DFT results

* La2YCu3O6 (C2/m): r²SCAN+D3(BJ)-ATM orientationally averaged electronic relative permittivity ε_r,∞ 4.608, direction-averaged n(0) 2.147
* magnesium lead selenide (MgPb2Se3) (P-3m1, #164), -2.4% (0001) biaxial strain: DFT-r2SCAN harmonic mean of the directional hole effective masses 0.206 mₑ, strain-induced change in total energy 8.717 meV/atom, direction-averaged in-plane stress σ_ip (positive for tension) -2.228 GPa
* CsRbSe (F-43m): PBEsol+SOC calculated bandgap 1.64 eV
* ordered Sn0.625Si0.375 (Pm, #6): DFT-r2SCAN E_form 0.15 eV atom⁻¹
* Ti2InC (P63/mmc), -1.5% uniaxial strain along [0001]: DFT-PBEsol lowest Γ-point phonon frequency excluding acoustic modes (imaginary reported as negative) 70.66 cm⁻¹
* ordered Mg0.2Cd0.8S (R3m, #160), (11-20) biaxial strain, ε_∥ = -3.6%, ε_⊥ = 0: PBE0 calculated bandgap 3.15 eV
* intermetallic CoNiCd2 (P4/mmm, #123): DFT (LDA) (remark: doubtful) net spin moment 0.25 μ_B/atom
* K2FCl (R-3m): DFT-r2SCAN E_form -2.54 eV atom⁻¹
* Bi2TeO6 (Ccce, #68): DFT-r2SCAN (remark: without LO-TO splitting) highest Γ-point phonon frequency 770 cm⁻¹
* ordered Cs0.5K0.5NaTe (P4mm, #99): DFT-PBEsol calculated bandgap 1.88 eV
* intermetallic ScAu4Zn3 (P4/mmm, #123): DFT-PBEsol E_form -0.41 eV atom⁻¹
* BaY4Ca (P4/mmm): DFT-PBEsol density 4.191 g/cm3, mean nearest-neighbour distance 3.509 Å, unit-cell edge length a 3.650 Å, c-axis lattice parameter 15.86 Å, ⟨d⟩ from the Y site to its 14 NNs 3.849 Å